DFT results

Q: What does r²SCAN give for K2PbUO6 (No. 225)?
A: The K 3p electron count per atom (filled states) is 6.0, the K 3p-band center vs. VBM (occupied states) is -11.56 eV, the Pb 6s electron count per atom (filled states) is 1.0, the Pb 6s-band center vs. VBM (occupied states) is -6.85 eV, the Pb 6p electron count per atom (filled states) is 0.9 and the Pb 6p-band center vs. VBM (occupied states) is -3.41 eV.

Q: What does r²SCAN+U give for Rb2CrCl2F4 (No. 139)?
A: The Rb 4p electron count per atom (filled states) is 6.0, the Rb 4p-band center vs. VBM (occupied states) is -8.22 eV, the Cr 3d electron count per atom (filled states) is 3.8, the Cr 3d-band center vs. VBM (occupied states) is -3.07 eV, the Cl 3p electron count per atom (filled states) is 5.5 and the Cl 3p-band center vs. VBM (occupied states) is -0.79 eV.

Task: estimate the r²SCAN result for RhGeSb (No. 14).
Answer: Sb 5s electron count per atom (filled states) 1.7, mean energy of the filled antimony 5s states measured from the Fermi level -9.15 eV, Sb 5p electron count per atom (filled states) 3.1 and mean energy of the filled antimony 5p states measured from the Fermi level -2.97 eV

Q: What does r²SCAN give for Ra2MgB6O12 (No. 148)?
A: The B 2p electron count per atom (filled states) is 1.1, the B 2p-band center vs. VBM (occupied states) is -4.86 eV, the O 2p electron count per atom (filled states) is 5.0 and the O 2p-band center vs. VBM (occupied states) is -2.78 eV.

Task: estimate the r²SCAN+rVV10 result for Ca3CeTh2As6 (No. 12).
Answer: As 4s electron count per atom (filled states) 1.6, As 4s-band center vs. VBM (occupied states) -9.43 eV, As 4p electron count per atom (filled states) 4.1 and As 4p-band center vs. VBM (occupied states) -1.40 eV

Task: estimate the r²SCAN result for Nb2CuSn (P4/mmm).
Answer: Nb 4d electron count per atom (filled states) 4.4, mean energy of the filled niobium 4d states measured from the Fermi level -2.22 eV, Cu 3d electron count per atom (filled states) 9.7, mean energy of the filled copper 3d states measured from the Fermi level -3.31 eV, Sn 5s electron count per atom (filled states) 1.2 and mean energy of the filled tin 5s states measured from the Fermi level -8.64 eV

Task: estimate the r²SCAN result for Ti2Cr3Si4 (P21/c).
Answer: Ti 3d electron count per atom (filled states) 3.0, mean energy of the filled titanium 3d states measured from the Fermi level -2.24 eV, Cr 3d electron count per atom (filled states) 5.4, mean energy of the filled chromium 3d states measured from the Fermi level -2.20 eV, Si 3p electron count per atom (filled states) 2.9 and mean energy of the filled silicon 3p states measured from the Fermi level -4.04 eV

Q: What does r²SCAN give for ScHfPt4In2 (No. 187)?
A: The Sc 3d electron count per atom (filled states) is 1.7, the mean energy of the filled scandium 3d states measured from the Fermi level is -2.35 eV, the Hf 5d electron count per atom (filled states) is 2.8, the mean energy of the filled hafnium 5d states measured from the Fermi level is -2.94 eV, the Pt 5d electron count per atom (filled states) is 9.0 and the mean energy of the filled platinum 5d states measured from the Fermi level is -3.53 eV.

Q: What does r²SCAN give for TiNbCP (No. 164)?
A: The Ti 3d electron count per atom (filled states) is 2.8, the mean energy of the filled titanium 3d states measured from the Fermi level is -2.81 eV, the Nb 4d electron count per atom (filled states) is 4.1, the C 2p electron count per atom (filled states) is 3.3, the mean energy of the filled carbon 2p states measured from the Fermi level is -4.00 eV and the P 3p electron count per atom (filled states) is 3.7.

Q: What does r²SCAN give for Bi2Ge3S6 (No. 12)?
A: The S 3p electron count per atom (filled states) is 4.6 and the S 3p-band center vs. VBM (occupied states) is -3.25 eV.

Task: estimate the r²SCAN result for ordered Zr0.75Ti0.25 (No. 63).
Answer: Zr 4d electron count per atom (filled states) 3.1, mean energy of the filled zirconium 4d states measured from the Fermi level -1.59 eV, Ti 3d electron count per atom (filled states) 2.8 and mean energy of the filled titanium 3d states measured from the Fermi level -1.23 eV

Task: estimate the r²SCAN result for Ba4Rh2In3 (C2/m).
Answer: In 5p electron count per atom (filled states) 2.5 and mean energy of the filled indium 5p states measured from the Fermi level -1.82 eV

Task: estimate the r²SCAN+rVV10 result for Y2GeAt2 (No. 166).
Answer: Y 4d electron count per atom (filled states) 1.9, Y 4d-band center vs. VBM (occupied states) -2.20 eV, Ge 4s electron count per atom (filled states) 1.4, Ge 4s-band center vs. VBM (occupied states) -7.61 eV, Ge 4p electron count per atom (filled states) 3.4 and Ge 4p-band center vs. VBM (occupied states) -1.16 eV

Q: What does r²SCAN give for MgIrAl2 (No. 63)?
A: The Ir 5d electron count per atom (filled states) is 8.4, the mean energy of the filled iridium 5d states measured from the Fermi level is -3.09 eV, the Al 3p electron count per atom (filled states) is 2.4 and the mean energy of the filled aluminum 3p states measured from the Fermi level is -3.61 eV.

Task: estimate the r²SCAN+rVV10 result for C7H8BrNO2S (No. 14).
Answer: N 2p electron count per atom (filled states) 3.9, N 2p-band center vs. VBM (occupied states) -5.41 eV, S 3p electron count per atom (filled states) 1.4, S 3p-band center vs. VBM (occupied states) -7.34 eV, Br 4p electron count per atom (filled states) 5.0 and Br 4p-band center vs. VBM (occupied states) -2.31 eV

Task: estimate the r²SCAN+rVV10 result for C6H7ClO3 (No. 62).
Answer: C 2p electron count per atom (filled states) 2.5, C 2p-band center vs. VBM (occupied states) -5.35 eV, H 1s electron count per atom (filled states) 0.6, H 1s-band center vs. VBM (occupied states) -5.75 eV, O 2p electron count per atom (filled states) 4.3 and O 2p-band center vs. VBM (occupied states) -5.25 eV

Task: estimate the r²SCAN result for Rh2CdGa (No. 123).
Answer: Rh 4d electron count per atom (filled states) 8.6, mean energy of the filled rhodium 4d states measured from the Fermi level -2.17 eV, Cd 4d electron count per atom (filled states) 9.9, mean energy of the filled cadmium 4d states measured from the Fermi level -8.78 eV, Ga 4s electron count per atom (filled states) 1.1 and mean energy of the filled gallium 4s states measured from the Fermi level -7.34 eV

Q: What does r²SCAN+rVV10 give for MnSbSe2 (No. 11)?
A: The Se 4p electron count per atom (filled states) is 4.6 and the mean energy of the filled selenium 4p states measured from the Fermi level is -3.33 eV.

Q: What does r²SCAN+rVV10 give for C11H19ClNNbOSi (No. 2)?
A: The Si 3p electron count per atom (filled states) is 1.5, the Si 3p-band center vs. VBM (occupied states) is -4.06 eV, the C 2p electron count per atom (filled states) is 3.1, the C 2p-band center vs. VBM (occupied states) is -4.11 eV, the O 2p electron count per atom (filled states) is 5.0 and the O 2p-band center vs. VBM (occupied states) is -3.61 eV.

Q: What does r²SCAN give for NiMnS3 (No. 148)?
A: The Ni 3d electron count per atom (filled states) is 8.5, the mean energy of the filled nickel 3d states measured from the Fermi level is -2.78 eV, the Mn 3d electron count per atom (filled states) is 5.3, the mean energy of the filled manganese 3d states measured from the Fermi level is -3.57 eV, the S 3p electron count per atom (filled states) is 4.7 and the mean energy of the filled sulfur 3p states measured from the Fermi level is -3.76 eV.

Task: estimate the r²SCAN+rVV10 result for Al(OH)2At·2H2O (C2/c).
Answer: At 6p electron count per atom (filled states) 5.5 and At 6p-band center vs. VBM (occupied states) -0.48 eV

Q: What does r²SCAN give for BaCa2Au9 (R-3m)?
A: The Ba 5p electron count per atom (filled states) is 6.0, the mean energy of the filled barium 5p states measured from the Fermi level is -13.88 eV, the Au 5d electron count per atom (filled states) is 9.8 and the mean energy of the filled gold 5d states measured from the Fermi level is -4.63 eV.

Task: estimate the r²SCAN result for Sr3BiO3Cl3 (No. 62).
Answer: Bi 6s electron count per atom (filled states) 1.6, Bi 6s-band center vs. VBM (occupied states) -7.63 eV, Bi 6p electron count per atom (filled states) 1.6, Bi 6p-band center vs. VBM (occupied states) -2.25 eV, O 2p electron count per atom (filled states) 5.2 and O 2p-band center vs. VBM (occupied states) -1.06 eV

Q: What does r²SCAN give for La4Pd3Au (No. 25)?
A: The Au 5d electron count per atom (filled states) is 9.5 and the mean energy of the filled gold 5d states measured from the Fermi level is -5.25 eV.

Task: estimate the r²SCAN result for NaTbSi2O6 (No. 14).
Answer: Tb 5d electron count per atom (filled states) 1.2, Tb 5d-band center vs. VBM (occupied states) -2.42 eV, Si 3p electron count per atom (filled states) 0.9, Si 3p-band center vs. VBM (occupied states) -3.92 eV, O 2p electron count per atom (filled states) 5.1 and O 2p-band center vs. VBM (occupied states) -2.10 eV

Q: What does r²SCAN give for MoCr2MnB4 (No. 25)?
A: The B 2p electron count per atom (filled states) is 2.5 and the mean energy of the filled boron 2p states measured from the Fermi level is -5.23 eV.

Q: What does r²SCAN give for Ta2Cu3Ge (P63/mmc)?
A: The Ta 5d electron count per atom (filled states) is 4.2, the mean energy of the filled tantalum 5d states measured from the Fermi level is -1.91 eV, the Cu 3d electron count per atom (filled states) is 9.7, the mean energy of the filled copper 3d states measured from the Fermi level is -3.45 eV, the Ge 4s electron count per atom (filled states) is 1.4 and the mean energy of the filled germanium 4s states measured from the Fermi level is -9.80 eV.

Task: estimate the r²SCAN+U result for perovskite CdVO3 (Pnma).
Answer: Cd 4d electron count per atom (filled states) 9.9, Cd 4d-band center vs. VBM (occupied states) -7.55 eV, V 3d electron count per atom (filled states) 2.9, V 3d-band center vs. VBM (occupied states) -3.50 eV, O 2p electron count per atom (filled states) 5.0 and O 2p-band center vs. VBM (occupied states) -3.54 eV

Task: estimate the r²SCAN+U result for SnV2(P2O7)2 (No. 1).
Answer: Sn 5s electron count per atom (filled states) 1.9, Sn 5s-band center vs. VBM (occupied states) -4.73 eV, Sn 5p electron count per atom (filled states) 0.8, Sn 5p-band center vs. VBM (occupied states) -5.29 eV, V 3d electron count per atom (filled states) 3.0 and V 3d-band center vs. VBM (occupied states) -2.40 eV

Q: What does r²SCAN+rVV10 give for K2Y2SnS6 (No. 12)?
A: The S 3p electron count per atom (filled states) is 4.8 and the S 3p-band center vs. VBM (occupied states) is -1.40 eV.

Q: What does r²SCAN give for Ni2Pd9Zn (No. 123)?
A: The Ni 3d electron count per atom (filled states) is 8.7, the mean energy of the filled nickel 3d states measured from the Fermi level is -1.92 eV, the Pd 4d electron count per atom (filled states) is 9.3, the mean energy of the filled palladium 4d states measured from the Fermi level is -2.80 eV, the Zn 3d electron count per atom (filled states) is 10 and the mean energy of the filled zinc 3d states measured from the Fermi level is -7.02 eV.

Q: What does r²SCAN+rVV10 give for C3H3O3N3 (No. 15)?
A: The C 2p electron count per atom (filled states) is 1.8, the C 2p-band center vs. VBM (occupied states) is -6.43 eV, the H 1s electron count per atom (filled states) is 0.5, the H 1s-band center vs. VBM (occupied states) is -7.54 eV, the O 2p electron count per atom (filled states) is 4.7 and the O 2p-band center vs. VBM (occupied states) is -2.44 eV.